Computed values

crystal	case	method	remark	result
a free-standing (112) film of 8 cation layers cut from tetragonal (P42/nmc) HfO2	indexed on a 3.6 × 3.6 × 5.2 Å cell, with 3 HCl taken up on each face per 36 Å² cell	r²SCAN+rVV10	not checked against measurements; it may have no barrier to the lower form; sensitive to the arrangement of H; only metastable	abs(E_vac(top face) − E_vac(bottom face)) 0.00 eV; ionisation energy change ΔIE from the bare film (bulk band-edge reference, two-face average) 2.85 eV
a free-standing (010) film of 2 cation layers cut from polar orthorhombic (Pca21) Hf0.5Zr0.5O2	polar axis c, Hf and Zr in alternate planes, with 2 H2O taken up on each face per 27 Å² cell	HSE06 on r²SCAN+rVV10 geometries	not checked against measurements; sensitive to the arrangement of H	abs(E_vac(top face) − E_vac(bottom face)) 0.00 eV